DFT results

(101) face of α-cristobalite (SiO$_2$) bearing 4.9 single silanols (≡Si–OH) per square nanometre, reaction Sn-O-H* + Ti(OMe)4 → Sn-O-Ti(OMe)3* + MeOH (next cycle's ligand exchange; following O-H* + SnCl4 → O-SnCl3* + HCl and then O-SnCl3* + H2O → O-SnCl2(OH)* + HCl and then O-SnCl2(OH)* + H2O → O-SnCl(OH)2* + HCl and then O-SnCl(OH)2* + H2O → O-Sn(OH)3* + HCl; the grafted Sn is bonded to one O and one OH of the surface), 1.63 nm² cell | HSE06-D3(BJ)//r2SCAN+rVV10 with a ωB97M-V cluster correction (remark: r2SCAN+rVV10 missed its lab check on barriers; a lower path may exist; other bonds change too; the starting surface has a lower form) | activation barrier (from the adsorbed state) 0.86 eV | transition-state energy (relative to the separated reactants) -1.16 eV | reverse barrier (from the adsorbed products) 0.38 eV | overall barrier (largest rise from any state to a later one, desorption included) 1.53 eV